Calculated properties

formula & space group & system & method & E$_f$ [eV atom⁻¹] & experiment \\
\hline
InBiF$_8$ & No. 87 & - & HSE06+D3 & -1.99 & - \\
BaYGe & Pnma & - & r2SCAN meta-GGA & -0.65 & - \\
NaMoAs & P63/m & - & r2SCAN+rVV10 & -0.35 & - \\
CsNb3Sb5 & P6/mmm & - & r2SCAN+rVV10 & -0.37 & - \\
Al$_2$BeSi$_{34}$C$_{36}$ & No. 8 & - & r2SCAN meta-GGA & -0.26 & - \\
Na7ZnAlSi3O12 & P1 & - & r2SCAN meta-GGA & -2.48 & - \\
NaLiZnTe2 & P3m1 & - & r2SCAN meta-GGA & -0.92 & - \\
CdBi$_8$Sr$_3$O$_{24}$ & No. 162 & - & r2SCAN+rVV10 & -1.42 & - \\
Gd$_{15}$PbO$_{24}$ & No. 1 & - & r2SCAN meta-GGA & -3.55 & - \\
KAg3Ge4Si3S12 & P-43n & - & r2SCAN+rVV10 & -0.57 & - \\
CuNa$_2$SbS$_4$ & No. 82 & - & r2SCAN meta-GGA & -0.71 & - \\
Hf5As2N4 & R-3m & - & r2SCAN meta-GGA & -1.46 & - \\
CaMg4Bi2Te2 & P-3m1 & - & r2SCAN+rVV10 & -0.81 & - \\
KBa2Ge3SbSe & Fmm2 & - & r2SCAN+rVV10 & -0.95 & - \\
Co$_2$MnNb & No. 44 & - & r2SCAN meta-GGA & -0.07 & - \\
Co$_7$Fe$_3$ & No. 166 & - & r2SCAN meta-GGA & -0.11 & - \\
Ta4Mo3PtC2N4 & P-6m2 & - & DFT (PBEsol) & -0.77 & - \\
Mn$_7$Ag$_8$YF$_{48}$ & No. 1 & - & r2SCAN+U & -2.15 & - \\
Nb$_2$Li$_6$O$_7$ & No. 2 & - & r2SCAN meta-GGA & -2.44 & - \\
ZnGeO$_3$ & No. 15 & - & r2SCAN meta-GGA & -1.75 & - \\
Pd2Cu10AgAu11 & P4/mmm & - & r2SCAN meta-GGA & -0.08 & - \\
BiHfTaO6 & P312 & - & r2SCAN meta-GGA & -2.81 & - \\
InCdI$_3$ & No. 51 & - & optB88-vdW & -0.53 & - \\
WSnO$_4$ & No. 60 & - & r2SCAN+rVV10 & -1.97 & WSnO4 (phase not stated): formation enthalpy -2.009 eV/atom (298 K) \\
Pt$_2$CuO$_3$ & No. 12 & - & r2SCAN meta-GGA & -0.56 & - \\
SnTi$_2$N & No. 63 & - & r2SCAN meta-GGA & -1.06 & - \\
CuLaBaS$_3$ & No. 62 & spin polarisation off & r2SCAN meta-GGA & -2.00 & - \\
FeNi$_2$SbO$_6$ & No. 146 & - & HSE06 hybrid DFT & -1.54 & - \\
Sn$_2$GaBiO$_8$ & No. 71 & - & r2SCAN meta-GGA & -1.61 & - \\
Ti3Pt2C2 & R-3m & - & r2SCAN meta-GGA & -0.89 & - \\
GaAlN2 & Pna21 & - & r2SCAN+rVV10 & -1.19 & - \\
Sn$_7$UCs$_8$I$_8$O$_{48}$ & No. 5 & - & r2SCAN meta-GGA & -1.22 & - \\